Calculated properties

2H-BaCoO3
functional: a test of r2SCAN's magnetic order (no splitting calculated)
mean altermagnetic spin-splitting energy calculated with the HSE06 hybrid functional: 0.000 eV

Fe2O(PO4) [P4122, no. 91]
functional: a study of an altermagnet's splitting in HSE06 (with r2SCAN+U's k-mesh correction)
remark: from a coarse k-mesh
mean altermagnetic spin-splitting energy calculated with the HSE06 hybrid functional: 0.252 eV

FeOCl [Pmn21]
functional: a study of an altermagnet's splitting in HSE06 (with r2SCAN+U's k-mesh correction)
mean altermagnetic spin-splitting energy calculated with the HSE06 hybrid functional: 0.007 eV

KMoF4 [Fdd2, no. 43]
functional: a study of an altermagnet's splitting in HSE06 (with r2SCAN's k-mesh correction)
mean altermagnetic spin-splitting energy calculated with the HSE06 hybrid functional: 0.009 eV

TaBr2F2 [Cmce, no. 64]
functional: a study of an altermagnet's splitting in HSE06 (with r2SCAN+rVV10's k-mesh correction)
mean altermagnetic spin-splitting energy calculated with the HSE06 hybrid functional: 0.008 eV

FeNbO4 [I41md, no. 109]
functional: a study of an altermagnet's splitting in HSE06 (with r2SCAN's k-mesh correction)
mean altermagnetic spin-splitting energy calculated with the HSE06 hybrid functional: 0.120 eV

tolbachite (CuCl2) [C2/m]
functional: a test of r2SCAN's magnetic order (no splitting calculated)
mean altermagnetic spin-splitting energy calculated with the HSE06 hybrid functional: 0.000 eV

Rb2Cu3ScF12 [P1, no. 1]
functional: a test of r2SCAN's magnetic order (no splitting calculated)
mean altermagnetic spin-splitting energy calculated with the HSE06 hybrid functional: 0.000 eV

hexagonal CsCuCl3 [P6122, no. 178]
functional: a test of r2SCAN+rVV10's magnetic order (no splitting calculated)
mean altermagnetic spin-splitting energy calculated with the HSE06 hybrid functional: 0.000 eV

K3Cu3MnF12 [C2/c, no. 15]
functional: a study of an altermagnet's splitting in HSE06 (with r2SCAN's k-mesh correction)
remark: from a coarse k-mesh
mean altermagnetic spin-splitting energy calculated with the HSE06 hybrid functional: 0.079 eV

Sr3OsO6 [P21/c]
functional: a test of r2SCAN's magnetic order (no splitting calculated)
mean altermagnetic spin-splitting energy calculated with the HSE06 hybrid functional: 0.000 eV

Rb2RuTaO6 [Imm2, no. 44]
functional: a test of r2SCAN+rVV10's magnetic order (no splitting calculated)
mean altermagnetic spin-splitting energy calculated with the HSE06 hybrid functional: 0.000 eV